Calculations on the ordered Mg0.5Cd0.5Te(110) surface [Pmn21, orthorhombic] (11.9-Å-thick slab) with HSE06 yield an E_vac − E_CBM of 3.46 eV.
With PBEsol, we obtain for the wurtzite cadmium monoxide(11-20) surface (5.4-Å-thick slab) an E_vac − E_CBM of 4.97 eV.
Calculations on the gallium orthotantalate(010) surface [Pbcn, orthorhombic] (5.8-Å-thick slab) with r2SCAN+D3(BJ) yield an E_vac − E_CBM of 3.50 eV.
Calculations on a sheet of ZrSn2S4Se2 [C2/m] (2 layers) with BEEF-vdW yield an E_vac − E_CBM of 5.84 eV.